Relaxed structures from a DFT study of one Nb atom on free-standing monolayer 1T-HfS2 with one S vacancy in the upper face

They can include metastable forms and reference structures, such as a clean host or a free molecule. Learned potentials proposed many of the starting structures, and made any amorphous part.

A slab (Hf16NbS31, net moment 3 μB), relaxed in r2SCAN+rVV10:
48
Lattice="14.5334 0 0 -7.2667 12.5863 0 0 0 17" pbc="T T F"
S -0.002 2.219 6.625
S 3.728 2.18 6.99
S 10.801 2.18 6.99
S -1.852 5.287 7.047
S 1.847 5.287 7.047
S -5.477 11.483 6.956
S 5.472 11.483 6.956
S 7.264 2.103 7.136
S 5.468 5.25 7.139
S 9.061 5.25 7.139
S 7.264 8.277 7.054
S -3.661 8.366 7.117
S -0.002 8.411 7.11
S 3.656 8.366 7.117
S -1.816 11.557 7.096
S 1.812 11.557 7.096
Hf 1.725 1.105 8.116
Hf 12.803 1.105 8.116
Hf 7.264 10.327 8.298
Hf -0.002 4.102 8.374
Hf 5.415 1.071 8.55
Hf 9.114 1.071 8.55
Hf 3.595 4.166 8.498
Hf 10.934 4.166 8.498
Hf -1.796 7.32 8.52
Hf 1.791 7.32 8.52
Hf -3.634 10.506 8.494
Hf 3.63 10.506 8.494
Hf 7.264 4.179 8.6
Hf 5.404 7.29 8.602
Hf 9.125 7.289 8.602
Hf -0.002 10.512 8.556
S 3.426 0.057 9.825
S 11.102 0.057 9.825
S 1.797 3.049 9.878
S 12.732 3.049 9.878
S -0.002 6.199 9.922
S 5.519 9.52 9.909
S 9.009 9.519 9.909
S 7.264 0.02 9.976
S 5.412 3.137 10.001
S 9.117 3.137 10.002
S -3.604 6.278 9.995
S 3.599 6.278 9.995
S 7.264 6.294 10.028
S -1.846 9.459 9.951
S 1.842 9.46 9.951
Nb -0.002 1.532 10.375

A slab (Hf16NbS31, net moment 3 μB), relaxed in r2SCAN+rVV10:
48
Lattice="14.5334 0 0 -7.2667 12.5863 0 0 0 17" pbc="T T F"
S 5.368 11.468 6.626
S 0.083 2.096 6.958
S 10.803 2.132 6.992
S 3.637 8.333 7.049
S 7.267 8.257 6.992
S 1.787 11.536 7.049
S -5.391 11.577 6.958
S 3.755 2.146 7.058
S 7.275 2.104 7.142
S -1.812 5.229 7.098
S 1.874 5.226 7.119
S 5.479 5.215 7.142
S 9.102 5.233 7.138
S -3.625 8.37 7.098
S 0.006 8.372 7.113
S -1.785 11.563 7.12
Hf 12.736 0.935 8.116
Hf 7.196 10.529 8.116
Hf 1.979 1.121 8.301
Hf 3.738 10.527 8.375
Hf 9.149 1.024 8.499
Hf 0.008 4.179 8.496
Hf 1.848 7.364 8.522
Hf 5.481 7.378 8.5
Hf -3.624 10.471 8.496
Hf 0.054 10.471 8.522
Hf 5.54 1.029 8.606
Hf 10.921 4.148 8.551
Hf 3.68 4.25 8.606
Hf 7.304 4.196 8.602
Hf -1.813 7.322 8.559
Hf 9.071 7.352 8.551
S 12.793 2.932 9.826
S 8.954 9.58 9.826
S 3.552 0.013 9.912
S 11.018 0.025 9.88
S 1.806 3.037 9.912
S 1.922 9.478 9.924
S 5.55 9.496 9.88
S 5.473 3.138 10.032
S 9.133 3.112 10.004
S 0.02 6.251 9.953
S 3.654 6.32 9.998
S 7.281 6.32 10.004
S 10.906 6.275 9.978
S -1.824 9.445 9.954
S 0.053 12.558 9.998
Nb 5.967 11.813 10.374

A slab (Hf16NbS31, net moment 3 μB), relaxed in r2SCAN+rVV10:
48
Lattice="14.5334 0 0 -7.2667 12.5863 0 0 0 17" pbc="T T F"
S -5.373 11.493 6.625
S -0.088 2.119 6.959
S 3.723 2.156 6.989
S 7.261 8.284 6.989
S -3.642 8.358 7.047
S -1.793 11.561 7.047
S 5.387 11.603 6.959
S 7.254 2.129 7.138
S 10.776 2.169 7.056
S -1.879 5.25 7.117
S 9.05 5.239 7.138
S 1.806 5.253 7.095
S 5.427 5.257 7.134
S -0.011 8.397 7.109
S 3.62 8.396 7.095
S 1.781 11.588 7.117
Hf 1.793 0.958 8.116
Hf 7.333 10.554 8.116
Hf 12.55 1.145 8.304
Hf -3.743 10.552 8.374
Hf 5.381 1.05 8.495
Hf -0.012 4.204 8.494
Hf 3.607 4.173 8.547
Hf -1.852 7.389 8.519
Hf 5.456 7.377 8.547
Hf 9.048 7.401 8.495
Hf -0.058 10.496 8.519
Hf 3.62 10.495 8.494
Hf 8.989 1.054 8.602
Hf 7.223 4.22 8.599
Hf 10.849 4.275 8.602
Hf 1.808 7.347 8.555
S 1.738 2.959 9.824
S 5.573 9.602 9.824
S 10.976 0.037 9.912
S 3.514 0.05 9.879
S 12.722 3.062 9.912
S -1.926 9.502 9.921
S 8.98 9.518 9.879
S 5.396 3.138 9.999
S 9.056 3.162 10.028
S -3.659 6.344 9.994
S -0.025 6.277 9.951
S 3.622 6.3 9.973
S 7.247 6.345 9.999
S 1.819 9.469 9.951
S -0.058 12.583 9.994
Nb -5.968 11.837 10.375

A slab (Hf16NbS31, net moment 3 μB), relaxed in r2SCAN+rVV10:
48
Lattice="14.5334 0 0 -7.2667 12.5863 0 0 0 17" pbc="T T F"
Nb -0.002 0.001 6.636
S -0.002 2.281 7.28
S -5.295 11.448 7.281
S 5.291 11.447 7.28
S 3.661 2.116 7.352
S 10.867 2.117 7.351
S 7.265 8.358 7.352
S 7.265 2.101 7.475
S 5.449 5.244 7.474
S 9.08 5.244 7.474
S -1.83 5.273 7.469
S 1.826 5.273 7.47
S -3.617 8.369 7.469
S -0.002 8.392 7.501
S 3.613 8.369 7.469
S -1.789 11.534 7.47
S 1.785 11.535 7.47
Hf 1.864 1.078 8.646
Hf 12.665 1.079 8.644
Hf 7.265 10.434 8.647
Hf 5.454 1.035 8.904
Hf 9.076 1.035 8.904
Hf -0.002 4.196 8.914
Hf 3.621 4.209 8.904
Hf 7.265 4.197 8.923
Hf 10.908 4.209 8.904
Hf -1.821 7.342 8.931
Hf 1.817 7.342 8.931
Hf 5.432 7.346 8.903
Hf 9.097 7.345 8.903
Hf -3.635 10.49 8.914
Hf -0.002 10.492 8.931
Hf 3.631 10.49 8.914
S 3.534 0.038 10.265
S 10.996 0.038 10.264
S 1.798 3.045 10.265
S 12.731 3.044 10.264
S 5.432 3.139 10.33
S 9.097 3.139 10.33
S 7.264 6.313 10.33
S 5.528 9.507 10.265
S 9.001 9.506 10.265
S 7.265 0.014 10.362
S -0.002 6.266 10.364
S 3.642 6.288 10.362
S 10.887 6.288 10.362
S -1.843 9.455 10.364
S 1.839 9.455 10.363

A slab (Hf16NbS31, net moment 3 μB), relaxed in r2SCAN+rVV10:
48
Lattice="14.5334 0 0 -7.2667 12.5863 0 0 0 17" pbc="T T F"
S -0.3 2.675 6.286
S 4.349 2.297 7.074
S 1.861 5.306 7.251
S -2.114 5.316 7.373
S -5.59 11.448 7.427
S 5.535 5.298 7.522
S 7.234 8.279 7.485
S -0.065 8.475 7.466
S 3.667 8.483 7.531
S 8.997 5.287 7.64
S -3.703 8.461 7.635
Nb 0.154 0.94 7.707
S 10.801 2.126 7.718
S 7.445 2.16 7.655
S -1.988 11.628 7.712
S 1.817 11.634 7.668
S 5.518 11.8 7.771
Hf 3.004 0.719 8.268
Hf -0.128 4.072 8.324
Hf 3.604 4.068 8.621
Hf 1.762 7.297 8.783
Hf 7.225 10.247 8.791
Hf -1.771 7.266 8.877
Hf 5.308 7.28 9.027
Hf 0.031 10.51 9.002
Hf 7.213 4.216 9.13
Hf 10.808 4.265 9.082
Hf 9.072 7.304 9.086
Hf 3.599 10.546 9.074
Hf 5.737 1.162 9.212
Hf 8.976 1.132 9.295
Hf 12.36 1.236 9.305
S 1.551 2.414 9.277
Hf -3.532 10.329 9.284
S 0.022 6.102 10.122
S 3.501 6.138 10.253
S 5.251 3.247 10.438
S -1.707 3.364 10.351
S 1.8 9.35 10.367
S 5.483 9.447 10.399
S 7.199 6.348 10.505
S -3.616 6.37 10.471
S -1.738 9.307 10.505
S 8.926 9.528 10.462
S -3.567 12.565 10.482
S 9.082 3.256 10.636
S 0.046 12.421 10.62
S 3.584 12.485 10.714

A slab (Hf16NbS31, net moment 3 μB), relaxed in r2SCAN+rVV10:
48
Lattice="14.5334 0 0 -7.2667 12.5863 0 0 0 17" pbc="T T F"
S 5.404 11.05 6.681
S 10.665 2.356 6.96
S -5.379 11.437 6.988
S 3.748 2.194 7.213
S -3.63 8.343 7.231
S 7.239 8.293 7.227
S -1.753 11.585 7.208
S 1.862 11.597 7.209
S 7.257 2.15 7.275
S -0.033 2.185 7.276
S -1.827 5.287 7.264
S 9.004 5.277 7.323
S 3.63 8.276 7.27
S 0.037 8.384 7.286
Hf 12.487 0.764 7.398
S 1.809 5.249 7.38
S 5.367 5.205 7.401
Hf 1.908 0.921 8.337
Hf 7.251 10.506 8.388
Hf 3.659 10.406 8.54
Hf 9.109 1.149 8.617
Hf -3.597 10.471 8.569
Hf 0.04 10.525 8.641
Hf 5.461 1.06 8.728
Hf 10.933 4.255 8.718
Hf -1.816 7.384 8.71
Hf 9.056 7.356 8.719
Hf 7.238 4.224 8.784
Hf -0.098 4.265 8.809
Hf 1.789 7.301 8.787
Hf 5.422 7.296 8.773
Hf 3.516 4.094 8.851
S 11.485 0.2 9.585
Nb -0.605 1.433 9.666
S -5.529 9.586 9.976
S 5.522 9.596 10.01
S -3.712 12.554 10.003
S 7.366 0.025 10.091
S 1.609 2.834 10.07
S 9.105 3.104 10.143
S -3.647 6.372 10.147
S -1.814 9.513 10.081
S 1.902 9.54 10.084
S 5.425 3.094 10.227
S 3.616 6.286 10.241
S 7.267 6.32 10.217
S -0.027 6.375 10.245
S -1.934 3.418 10.319

A slab (Hf16NbS31, net moment 3 μB), relaxed in r2SCAN+rVV10:
48
Lattice="14.5334 0 0 -7.2667 12.5863 0 0 0 17" pbc="T T F"
S -0.329 2.18 6.47
S 10.35 2.412 6.58
S -2.005 5.371 6.833
S 1.914 5.241 6.886
S 0 8.401 6.974
S 1.846 11.501 6.966
S 7.122 2.22 7.051
S 3.731 8.404 7.078
S 5.444 5.298 7.163
S 8.911 5.382 7.153
S -1.875 11.512 7.223
S 5.782 11.559 7.224
S 3.712 1.995 7.264
S 7.293 8.442 7.29
S -3.74 8.511 7.252
Hf 12.097 1.201 7.652
S -5.469 11.881 7.817
Hf -0.112 4.178 7.957
Hf 10.787 4.23 8.34
Hf 8.936 1.078 8.372
Hf -1.797 7.321 8.413
Hf 1.778 7.321 8.385
Hf 3.632 4.221 8.451
Hf 0.041 10.489 8.462
Hf 3.612 10.504 8.486
Nb 0.067 1.05 8.64
Hf 5.704 1.007 8.675
Hf 7.222 4.18 8.668
Hf 5.407 7.324 8.675
Hf 9.102 7.299 8.761
Hf 7.319 10.303 8.834
Hf -3.5 10.44 8.858
Hf 2.684 1.072 9.263
S 12.732 2.851 9.416
S 10.939 0.157 9.636
S -0.025 6.134 9.713
S 1.445 3.096 9.771
S 9.119 3.132 9.907
S 1.874 9.398 9.879
S -3.545 6.173 9.952
S 3.515 6.247 9.964
S -1.636 9.303 10.015
S 0.207 12.482 10.022
S 5.333 3.149 10.059
S 7.204 6.283 10.134
S 5.374 9.506 10.109
S -5.4 9.379 10.257
S -3.071 12.33 10.53

A slab (Hf16NbS31, net moment 1 μB), relaxed in r2SCAN+rVV10:
48
Lattice="14.5334 0 0 -7.2667 12.5863 0 0 0 17" pbc="T T F"
S 3.679 2.078 6.836
S 5.457 5.275 6.832
S 8.964 5.388 6.764
S -5.363 11.493 6.839
S 0.005 2.077 6.91
S 7.318 2.069 6.872
S 1.81 5.215 6.941
S 3.626 8.384 6.9
S 7.282 8.437 6.881
S -1.755 11.511 6.916
S 1.829 11.52 6.913
S 5.484 11.539 6.854
S -1.737 5.192 7.003
S -3.591 8.351 6.951
S 0.021 8.362 6.954
S 11.181 2.09 7.614
Hf 10.74 4.48 8.098
Hf 1.836 1.017 8.214
Hf 7.274 10.566 8.247
Hf 5.457 1.043 8.3
Hf 3.699 4.185 8.274
Hf 7.244 4.227 8.258
Hf 5.458 7.377 8.312
Hf -3.593 10.49 8.32
Hf 3.725 10.513 8.329
Hf 9.002 0.959 8.362
Hf 0.126 4.103 8.44
Hf -1.771 7.347 8.426
Hf 1.864 7.336 8.397
Hf 9.017 7.455 8.384
Hf 0.055 10.445 8.375
Nb 13.153 0.793 8.569
S 3.636 0.004 9.739
S 2.014 3.057 9.749
S 5.486 3.152 9.73
S 8.993 3.257 9.769
S 0.032 6.24 9.827
S 3.69 6.275 9.768
S 7.264 6.302 9.757
S 10.888 6.266 9.794
S -1.794 9.443 9.816
S 1.863 9.425 9.804
S 5.529 9.449 9.768
S -5.456 9.527 9.782
S 0.006 12.583 9.836
S 3.702 12.447 9.896
Hf 11.178 2.244 10.181
S -1.031 2.694 10.235

A slab (Hf16NbS31, net moment 3 μB), relaxed in r2SCAN+rVV10:
48
Lattice="14.5334 0 0 -7.2667 12.5863 0 0 0 17" pbc="T T F"
S 3.667 2.061 6.833
S 5.442 5.26 6.828
S 8.949 5.377 6.757
S -5.375 11.477 6.838
S -0.005 2.062 6.91
S 7.307 2.053 6.867
S 1.794 5.198 6.943
S -3.602 8.336 6.945
S 3.613 8.369 6.899
S 7.269 8.423 6.878
S -1.765 11.495 6.913
S 1.817 11.502 6.912
S 5.473 11.524 6.856
S -1.746 5.174 7.001
S 0.01 8.346 6.953
S 11.17 2.075 7.605
Hf 10.726 4.467 8.088
Hf 1.826 1 8.212
Hf 7.264 10.55 8.249
Hf 5.446 1.026 8.298
Hf 3.684 4.17 8.271
Hf 7.229 4.212 8.251
Hf 5.447 7.361 8.308
Hf -3.604 10.473 8.316
Hf 3.713 10.498 8.328
Hf 8.993 0.947 8.359
Hf 0.111 4.087 8.447
Hf -1.784 7.333 8.421
Hf 1.852 7.319 8.396
Hf 9.005 7.438 8.378
Hf 0.043 10.431 8.375
Nb 13.141 0.78 8.568
S 2.007 3.039 9.749
S 5.477 3.137 9.725
S -3.64 12.575 9.737
S 8.983 3.242 9.761
S 0.018 6.226 9.827
S 10.875 6.248 9.788
S 3.679 6.259 9.766
S 7.254 6.285 9.752
S -1.807 9.426 9.814
S 1.851 9.41 9.804
S 5.516 9.432 9.766
S -5.467 9.51 9.779
S -0.004 12.569 9.833
S 3.688 12.435 9.895
Hf 11.171 2.235 10.171
S -1.036 2.674 10.243

A slab (Hf16NbS31, net moment 3 μB), relaxed in r2SCAN+rVV10:
48
Lattice="14.5334 0 0 -7.2667 12.5863 0 0 0 17" pbc="T T F"
S -0.018 2.806 6.296
Nb -0.057 0.817 7.439
S 3.877 2.155 7.441
S -2.065 5.284 7.378
S 5.619 5.355 7.422
S 7.257 8.355 7.395
S -5.485 11.603 7.442
S 9.007 5.295 7.543
S -3.623 8.397 7.467
S 0.044 8.4 7.502
S -1.723 11.565 7.541
S 7.405 2.133 7.629
S 1.895 5.126 7.571
S 3.657 8.44 7.571
S 1.859 11.594 7.634
S 10.904 2.055 7.681
S 5.409 11.747 7.738
Hf -0.225 4.031 8.466
Hf 3.937 4.361 8.732
Hf 7.265 10.313 8.725
Hf 2.415 0.907 8.847
Hf -1.792 7.319 8.922
Hf -3.545 10.434 8.916
Hf 5.697 1.034 9.03
Hf 10.837 4.219 8.989
Hf 1.817 7.312 8.951
Hf 9.143 7.348 8.988
Hf 5.455 7.41 9.022
Hf 0.059 10.438 8.994
Hf 7.358 4.243 9.098
Hf 3.663 10.529 9.052
Hf 9.111 1.042 9.171
Hf 12.487 1.178 9.402
S 0.446 1.891 9.758
S -0.01 6.078 10.163
S -5.509 9.566 10.329
S 5.374 3.186 10.395
S 3.673 6.245 10.364
S -3.644 6.396 10.422
S 7.297 6.387 10.436
S -1.821 9.396 10.392
S 1.835 9.363 10.444
S 5.581 9.495 10.432
S -1.949 3.44 10.461
S -3.444 12.501 10.478
S 0.024 12.526 10.546
S 9.043 3.202 10.566
S 3.544 12.499 10.704

A slab (Hf16NbS31, net moment 3 μB), relaxed in r2SCAN+rVV10:
48
Lattice="14.5334 0 0 -7.2667 12.5863 0 0 0 17" pbc="T T F"
S 10.629 2.268 6.543
S 1.791 5.236 6.731
S 5.511 11.31 6.678
S 1.699 11.475 6.727
S 0.002 2.084 6.794
S 7.237 2.181 6.82
S -1.955 5.315 6.8
S 3.636 8.297 6.793
S -0.098 8.377 6.837
S 5.476 5.274 6.865
S 3.683 2.006 7.036
S 8.981 5.31 6.974
S 7.308 8.438 7.008
S -3.756 8.572 7.143
S -2.01 11.446 7.085
Hf 12.441 0.987 7.586
Hf 9.062 1.02 8.149
Hf -0.105 4.215 8.09
Hf 3.617 4.287 8.148
Hf 3.538 10.452 8.104
Hf 1.728 7.326 8.213
Hf 5.746 0.961 8.341
Hf 10.872 4.128 8.257
Hf -1.904 7.337 8.333
Hf 5.391 7.326 8.348
Hf -0.032 10.428 8.309
S -5.647 12.182 8.281
Hf 7.262 4.187 8.4
Hf 7.147 10.397 8.439
Hf 9.075 7.309 8.536
Hf -3.638 10.533 8.868
Nb 0.154 1.446 9.215
Hf 3.027 1.36 9.284
S 3.732 12.585 9.414
S 12.672 2.893 9.486
S 9.066 3.055 9.719
S -0.03 6.24 9.663
S 3.558 6.283 9.703
S 1.849 9.395 9.659
S 5.27 3.068 9.764
S 1.69 3.356 9.822
S 10.92 6.191 9.811
S 5.326 9.49 9.774
S 0.241 12.496 9.765
S 7.145 6.242 9.855
S -1.703 9.314 9.913
S 8.917 9.35 10.011
S -2.916 12.32 10.457

A slab (Hf16NbS31, net moment 3 μB), relaxed in r2SCAN+rVV10:
48
Lattice="14.5334 0 0 -7.2667 12.5863 0 0 0 17" pbc="T T F"
S 3.853 2.211 6.897
S 10.674 2.211 6.897
S -5.393 11.403 6.899
S 5.389 11.404 6.899
S 7.265 2.13 7.083
S -1.778 5.247 7.148
S 1.774 5.247 7.149
S 5.466 5.293 7.127
S 9.063 5.293 7.127
S -3.625 8.325 7.113
S -0.002 8.347 7.145
S 3.621 8.325 7.114
S 7.264 8.402 7.119
S -1.786 11.542 7.077
S 1.782 11.542 7.078
S -0.002 2.043 7.354
Hf 2.109 0.95 8.076
Hf 12.418 0.951 8.073
Hf 7.264 10.537 8.427
Hf 5.509 1.077 8.53
Hf 9.019 1.08 8.532
Hf 3.627 4.187 8.506
Hf 10.903 4.187 8.505
Hf -3.587 10.431 8.473
Hf 3.581 10.432 8.472
Hf -0.002 10.466 8.504
Hf 7.263 4.237 8.562
Hf -1.824 7.302 8.592
Hf 1.815 7.301 8.593
Hf 9.075 7.35 8.593
Hf 5.451 7.351 8.594
Hf -0.002 4.212 8.703
S 10.984 0.013 9.85
S 3.547 0.012 9.851
Nb -0.002 1.461 9.902
S 1.917 2.988 9.9
S 12.611 2.989 9.899
S -5.486 9.56 9.925
S 5.482 9.56 9.925
S 5.453 3.14 9.973
S 9.076 3.14 9.974
S 3.642 6.278 10.018
S 7.265 6.307 10.036
S 10.887 6.278 10.018
S -1.829 9.463 9.972
S 1.825 9.464 9.973
S -0.002 12.58 9.983
S -0.002 6.297 10.103

A slab (Hf16NbS31, net moment 3 μB), relaxed in r2SCAN+rVV10:
48
Lattice="14.5334 0 0 -7.2667 12.5863 0 0 0 17" pbc="T T F"
S 3.897 2.269 6.545
S -1.798 5.236 6.729
S -5.516 11.309 6.672
S -1.706 11.475 6.728
S -0.008 2.084 6.79
S 7.287 2.181 6.819
S 1.947 5.314 6.803
S -3.644 8.295 6.792
S 0.09 8.377 6.839
S 9.047 5.275 6.862
S 10.838 2.008 7.028
S 5.541 5.31 6.975
S 7.217 8.437 7.006
S 3.746 8.571 7.143
S 2 11.446 7.085
Hf 2.084 0.986 7.583
Hf 0.095 4.213 8.09
Hf 10.905 4.287 8.14
Hf -3.546 10.451 8.103
Hf 5.462 1.02 8.15
Hf -1.737 7.324 8.213
Hf 8.777 0.962 8.34
Hf 3.652 4.127 8.26
Hf 1.893 7.336 8.335
Hf 9.133 7.326 8.347
Hf 0.023 10.428 8.311
S 5.635 12.179 8.264
Hf 7.261 4.188 8.399
Hf 7.379 10.399 8.434
Hf 5.449 7.31 8.535
Hf 3.629 10.532 8.866
Nb -0.164 1.44 9.209
Hf 11.5 1.358 9.274
S -3.742 12.584 9.413
S 1.851 2.89 9.486
S 5.459 3.054 9.721
S 0.021 6.239 9.664
S -3.568 6.281 9.701
S -1.858 9.394 9.659
S 9.256 3.068 9.76
S -1.699 3.353 9.818
S 3.606 6.191 9.812
S -5.336 9.49 9.771
S -0.248 12.496 9.766
S 7.379 6.242 9.854
S 1.696 9.314 9.915
S 5.609 9.353 10.009
S 2.913 12.321 10.455

A slab (Hf16NbS31, net moment 3 μB), relaxed in r2SCAN+rVV10:
48
Lattice="14.5334 0 0 -7.2667 12.5863 0 0 0 17" pbc="T T F"
S 5.348 11.007 6.647
S 0.392 2.45 6.662
S 3.722 2.18 7.101
S 7.242 8.271 7.104
S -3.687 8.371 7.082
S 0.003 8.389 7.104
S -1.827 11.592 7.081
S -5.721 11.693 7.051
S -1.885 5.176 7.173
S 5.517 5.206 7.231
S 1.861 5.281 7.207
S 3.625 8.337 7.207
S 1.842 11.631 7.171
S 7.371 2.091 7.268
S 9.144 5.157 7.27
Nb 13.601 0.527 7.353
S 11.373 1.821 7.665
Hf 1.844 1.207 8.422
Hf 7.144 10.387 8.427
Hf -3.702 10.527 8.397
Hf -0.006 4.062 8.507
Hf -1.792 7.347 8.534
Hf 0.011 10.464 8.535
Hf 3.757 10.574 8.501
Hf 5.456 1.053 8.59
Hf 3.641 4.232 8.614
Hf 5.422 7.321 8.613
Hf 9.08 7.332 8.595
Hf 1.804 7.353 8.648
Hf 7.294 4.18 8.736
Hf 9.091 0.981 8.762
Hf 10.964 4.22 8.764
Hf 12.62 1.095 9.724
S 3.53 0.01 9.889
S -1.921 9.501 9.889
S 9.025 9.525 9.891
S 1.8 3.109 10.024
S -0.04 6.301 9.963
S 1.793 9.474 9.961
S 5.473 9.472 10.025
S 5.438 3.113 10.082
S 9.143 3.112 10.14
S 3.635 6.293 10.086
S 7.289 6.32 10.083
S -3.611 6.362 10.062
S -0.052 12.533 10.06
S -1.692 3.454 10.35
S 3.419 12.323 10.353
